We ran PBEsol on ordered TaW₁.₅Mo₀.₅(010) (space group Cmm2) (film thickness 4.5 Å) and found that its computed energy gap is 0.0 eV.

We ran PET-MAD-S 1.6 (machine-learned potential) on ordered NaCl₀.₆Br₀.₄(100) (space group C2/m) (film thickness 9.1 Å) and found that its surface energy σ is 0.2 J m-2.

We ran MACE-MPA-0 (machine-learned potential) on RhCoAl₂(110) (space group P4/mmm) (film thickness 4.2 Å) and found that its surface energy σ is 2.0 J m-2.

When orthorhombic zinc silicon nitride(010) (film thickness 9.4 Å) is calculated with PBEsol, the ionization potential (IP) is 6.1 eV.

We ran PBEsol on ordered Mg₀.₅Cd₀.₅Te(110) (space group I-42d) (film thickness 6.9 Å) and found that its electron affinity is 3.6 eV.

We ran r2SCAN on the neutral iron vacancy in niobium iron antimonide half-Heusler (supercell size: 24 atoms) and found that its average outward displacement of the defect's nearest neighbors is -0.052 Å and its largest atomic shift in the host crystal is 0.108 Å.

We ran PBEsol on indium at the germanium position in GeSi₂O₆ (space group C2) (site fraction 1/4) and found that its net spin magnetisation per cell is 1 μB and its largest atomic spin magnetic moment is 0.089 μB.

We ran PET-OMAD-S (machine-learned potential) on Al4SbPAs2 (space group Pm) and found that its K0 is 65 GPa.

We ran PW91 on AuFeTe₂(10-10) (space group P-3m1) (film thickness 7.2 Å) (remark: doubtful) and found that its WF is 4.6 eV.

When the (11-20) surface of NiCuAl (space group P3m1) (6.6 Å film) is calculated with EAM (force field), the surface energy σ is 1.5 J m-2.

We ran PBE on CuPt-ordered In₀.₅Ga₀.₅As(11-20) (space group R3m) (film thickness 4.2 Å) and found that its ionization potential (IP) is 5.1 eV.

We ran PBE on the (11-20) surface of TiTaCN (space group R3m) (9.2 Å film) (remark: doubtful: it includes the strain energy of another functional's geometry) and found that its surface energy σ is 3.0 J m-2.

When 2H-Si₀.₅Ge₀.₅(10-10) (H-terminated 6.8 Å slab) is calculated with PBEsol, the ionization potential (IP) is 4.5 eV.

We ran HSE06@PBE on a sheet of 4H-SnS2 (space group P63mc) (2 layers) and found that its ionization potential (IP) is 7.3 eV. Experimentally, SnS2 (P-3m1) has an ionisation energy of 6.54 eV.

We ran HSE06 on PbSnTe₂(110) (space group P4/mmm) (film thickness 12.7 Å) and found that its computed energy gap is 1.1 eV.

When cobalt at the copper position in SrCu₂O₂ (space group I4₁/amd) (12.5% Co doping) is calculated with PBEsol (remark: doubtful), the computed gap between the highest occupied and lowest unoccupied levels is 0.384 eV.

When lead at the arsenic position in SrPtAs (space group P6₃/mmc) (site fraction 1/8) is calculated with PBE (remark: doubtful), the substitution energy is 1.7 eV.

We ran LDA on Sc₂InN₃(001) (space group Immm) (film thickness 14.4 Å) and found that its ionization potential (IP) is 4.1 eV.

When Ba₂ZrTiO₆ (space group P4mm) is calculated with PBE, the ρ is 5.947 g/cm^3, the average nearest-neighbor distance is 2.154 Å, the cell length a is 5.797 Å, the cell length c is 4.235 Å and the mean bond length at the Ba site for 4-fold coordination is 2.875 Å.

We ran PET-OMat-S (machine-learned potential) on HfZr₇C₅N₃ (space group Cm) and found that its isotropic shear modulus μ (Hill approximation) is 162.2 GPa, its E_VRH is 393.0 GPa, its highest zone-center phonon frequency of the computed cell is 646.5 cm-1, its HfZr₇N₈–HfZr₇C₈ mixing energy (C2/m endmembers as reference) is -53.98 meV/atom, its Poisson's ratio (Voigt–Reuss–Hill average) is 0.211 and its vL (polycrystal) is 7.664 km s⁻¹.

We ran PBE on tantalum at the niobium position in δ′-niobium nitride (space group P6₃/mmc) (site fraction 1/18) and found that its DOS within ~0.4 eV of EF is 0.207 states/eV per atom.

We ran r2SCAN on HfNbC₂(10-10) (space group R-3m) (film thickness 5.5 Å) and found that its WF is 4.0 eV.

When CsCl-type cobalt monosilicide(110) (space group Pm-3m) (film thickness 5.8 Å) is calculated with PBE, the magnetic moment is 0.1 Bohr magnetons per atom.

When Al₃P₂As(010) (space group Imm2) (film thickness 11.8 Å) is calculated with PBE, the computed direct gap Eg,dir is 1.659 eV.